Simulation summary

At the r²SCAN+rVV10 with HSE06 band edges level, an α-W (100)/NaCl-type TbN (100) stack (remark: this method failed a lab check: a barrier's change between two metals on one substrate; 4f levels left out) shows an electron barrier of -0.29 eV and a hole barrier of 1.02 eV.
According to r²SCAN+rVV10, tetragonal LaOCl (001) on cubic Ir (100) (remark: this method missed its lab check) has a static permittivity of the film's bulk crystal along the normal of 10.5 and an electronic permittivity of the film's bulk crystal along the normal of 3.95.
According to HSE06+SOC, an In0.25Al0.5Ga0.25Sb/AlSb0.875As0.125 heterostructure, coherently strained to (001)-oriented GaSb has an electron barrier from the first layer into the second of 0.033 eV, a hole barrier from the first layer into the second of 0.367 eV, a calculated first layer's gap of 1.108 eV and a calculated second layer's gap of 1.508 eV.
According to r²SCAN+rVV10 with HSE06 band edges, the Nb2CS2/monolayer WSSe (S side down) contact (remark: this method failed a lab check: a barrier's change between two contacts, against spectra) has an electron barrier of 1.489 eV and a hole barrier of 0.441 eV.
According to r²SCAN+rVV10, tetragonal TiAl3 (112) on orthorhombic GdAlO3 (001) has a shortest distance across of 1.85 Å and an interface dipole of 1.01 eV.
At the r²SCAN+rVV10 level, Pnma MoO3(100) on Fddd RuGa2(001) shows a work of separation of 0.95 J/m², a shortest distance across of 2.00 Å and an interface dipole of 1.72 eV.
According to r²SCAN with hybrid band edges, the amorphous Si2Ta2O9/Si3Ge interface (remark: a learned potential made the glass; this method failed its lab check) has an electron barrier of 1.018 eV and a hole barrier of 4.824 eV.
At the r2SCAN level, Nb3Ga deposited on BeTe (110) shows an interface energy of 0.69 J/m².
At the r²SCAN+rVV10 with HSE06 band edges level, a vertical ZrNBr/WS2 heterostructure of monolayers (remark: this method failed a lab check: barrier for holes) shows a hole barrier from the lower sheet into the upper of 1.155 eV.
According to r²SCAN+rVV10 with HSE06 band edges, a tetragonal MoO2 (100)/wurtzite-stannite Cu2HgSiS4 (010) stack (remark: this method failed a lab check: a barrier's change between two metals on one substrate) has an electron barrier of 0.73 eV and a hole barrier of 0.91 eV.
According to HSE06+SOC, a Ga0.375Al0.625N/AlN heterostructure, coherently strained to (0001)-oriented Ga0.375Al0.625N has an electron barrier from the first layer into the second of 0.625 eV, a calculated first layer's gap of 4.606 eV and a calculated second layer's gap of 5.426 eV.
At the r²SCAN+rVV10 with HSE06 band edges level, orthorhombic AlGaN2 (100) [wurtzite (11-20)] deposited on monoclinic Ta2O5 (100) shows a valence offset (film less substrate) of 1.06 eV and a conduction offset (film less substrate) of 0.77 eV.
According to r²SCAN+rVV10 with HSE06 band edges, P-3m1 BaMg2As2(0001) on Fm-3m K2PdCl6(111) has a valence offset (film less substrate) of 1.62 eV and a conduction offset (film less substrate) of 1.06 eV.
According to a dielectric-dependent hybrid+SOC, a KNbO3/Pb0.5Ca0.5SnO3 heterostructure, coherently strained to (001)-oriented SrTiO3 (remark: this method failed a lab check: barrier for electrons) has an electron barrier from the first layer into the second of 1.466 eV.
At the r²SCAN+rVV10 level, 2L-LuCl(OH)2 (SG 62) shows a work of separation of 0.787 J/m², a shear stiffness of 50.2 GPa/nm and a gap between the layers' outermost nuclei of 0.919 Å.
At the r²SCAN+rVV10 level, Pm-3m YB6(110) on I4mm BaSrTi2O6(100) [perovskite (110)] (remark: this method failed a lab check: work of separation) shows a work of separation of 2.16 J/m².
At the r²SCAN+rVV10 level, ZrNCl on SbI3 shows a binding energy of 10.21 meV/Å², a spacing of 3.585 Å and an interface dipole of -0.022 eV.
At the r2SCAN level, Y3Si5(0001)/Si(111) interface with N substituted for Si (1.3×10¹⁴ cm⁻²) (remark: another sort of site lies lower; a lone dopant may differ; an idealized interface; this method failed its lab check) shows a segregation energy (from the interior of Si) of -1.81 eV, a segregation energy (from the interior of Y3Si5) of -0.83 eV, a partition energy (inside Y3Si5 less inside Si) of -0.98 eV and a shift of the electron barrier (doped less clean) of 0.00 eV.
According to dielectric-dependent PBE0, the amorphous B0.8La0.2O1.5/GaN interface (remark: a learned potential made the glass) has a calculated insulator gap of 8.084 eV.
At the r²SCAN with HSE06 band edges level, Ga deposited on H-terminated diamond (111) (remark: this method failed its lab check) shows an electron barrier of 4.82 eV and a hole barrier of 0.47 eV.
At the r²SCAN+rVV10 level, the Ru (11-20)/monolayer WSe2 contact shows a unrelaxed work of separation of 1.452 J/m², a spacing of 2.272 Å, a work function of the contact of 4.442 eV and a change of vacuum level on adding the sheet of -0.131 eV.
At the r²SCAN+rVV10 level, P63/mmc Zn(0001) on Pca21 CoAsS(010) shows a shortest distance across of 2.32 Å and an interface dipole of -0.63 eV.
At the r2SCAN level, In on c-BN(001) shows an interface energy of 4.66 J/m².
According to r²SCAN+rVV10, Pcca BiGaO3(001) on Ibam SiSe2(100) has a work of separation of 0.18 J/m², a shortest distance across of 2.84 Å and an interface dipole of 0.32 eV.